Computed values

According to DD-PBE0 on r²SCAN+rVV10 geometries, the Ruddlesden–Popper (RP) compound Sr3Ti2O7 (I4/mmm phase, (001) film, biaxial strain of 0%) (remark: not checked against measurements) has a computed electronic band gap of 3.61 eV.
At the HSE06 on r²SCAN+rVV10 geometries level, a bilayer of GaSe-type In2SSe (Se-In-In-S from the bottom) on InSe in AbbA CbbC stacking (atomic planes listed from the bottom, A/B/C for anions, layers strained to share one in-plane unit cell) (remark: not checked against measurements) shows a computed electronic band gap of 1.92 eV.
At the HSE06 on r²SCAN+rVV10 geometries level, wurtzite Al0.67Sc0.33N with La on 8.33% of the cation sites ((0001) film at +2% biaxial strain, one quasi-random Al28Sc16La4N48 cell, uniform polarization reversal through the layered hexagonal structure) shows a computed electronic band gap (at the transition state) of 2.14 eV.
According to HSE06 on r²SCAN+rVV10 geometries, ZrO2 in the tetragonal P42/nmc structure with Y replacing 6.25% of the cations, charge-balanced by vacancies on 1.56% of the O sites (coherent with the (001) plane of the polar phase at 0% biaxial strain, in its own most stable orientation, one SQS supercell (Zr30Y2O63)) (remark: not checked against measurements) has a computed electronic band gap (counting any defect levels) of 5.60 eV.